Calculated properties

According to PET-OMAD-S (machine-learned potential), Ge substituting for P in In4PAs2Sb (space group P-4m2) (1 in 4) has a substitution energy of 0.95 eV.